Simulation summary

Within r²SCAN+rVV10, orthorhombic Ca2CuZn (space group Pmma, no. 51) is found to have an E_form of -0.15 eV per atom.